| Crystal | Case | Method | Remark | Result |
|---|---|---|---|---|
| H-covered Si(001)-2×1 | reaction SiCl2(g) + H* → SiHCl2* (insertion in a surface bond) at a surface Si atom, 2.36 nm² cell | transition-state theory on rev-vdW-DF2//r2SCAN+rVV10 | not checked against measurements | log10 k_ads→TS (k in s⁻¹) at 800 °C 9.4; log10 k_ads→TS (k in s⁻¹) at 1000 °C 9.8 |
| otherwise H-covered Si(110) | reaction Si2H6(g) → SiH3* + SiH3* (dissociative adsorption; SiH3 goes to the Ge atom and SiH3 to the Si atom) at two bonded surface atoms (bare Si and bare Ge), 1.25 nm² cell | transition-state theory on HSE06-D3(BJ)//r2SCAN+rVV10 with a ωB97M-V cluster correction | r2SCAN+rVV10 missed its lab check on barriers | log10 k_ads→TS (k in s⁻¹) at 800 °C 8.8; log10 k_ads→TS (k in s⁻¹) at 1000 °C 9.3 |
| amorphous SiO2 with a surface OH concentration of 4.1 × 10¹⁴ cm⁻² | etch step (*O)3Si(OH) + HF(g) + HF(g) → (*O)3SiF + HF(g) + H2O(g) (HF replacing OH, with a second HF as the proton's relay), at a site where one Si atom starts bonded to O at 1.60, O at 1.63, O at 1.64, O at 1.64 Å, 1.45 nm² cell | transition-state theory on rev-vdW-DF2//r2SCAN+rVV10 | r2SCAN+rVV10 missed its lab check on barriers; one patch of a glass that a learned potential made; one site of one small amorphous model; the products lie above the transition state; the surface is metastable, as it has a lower form | log10 k_ads→TS (s⁻¹) at 25 °C, adsorbed state as reactant 0.5; log10 k_ads→TS (s⁻¹) at 250 °C, adsorbed state as reactant 5.0; log10 k_ads→TS (s⁻¹) at 600 °C, adsorbed state as reactant 7.4 |